[r2SCAN shifted to the HSE06 gap] monoclinic CdInF₅ [#15]: onset of direct absorption at 1 per μm = 6.26 eV, calculated onset above band gap = 0.86 eV, onset of direct absorption at 10 per μm = 7.11 eV, direct absorption at 589 nm = 0.00 per μm, efficiency of an ideal solar cell 0.5 μm thick by direct absorption = 0.0 %
[r2SCAN shifted to the HSE06 gap] triclinic CeHf₇O₁₆ [#1]: onset of direct absorption at 1 per μm = 3.77 eV, calculated onset above band gap = 0.09 eV, onset of direct absorption at 10 per μm = 4.32 eV, direct absorption at 589 nm = 0.00 per μm, efficiency of an ideal solar cell 0.5 μm thick by direct absorption = 0.4 %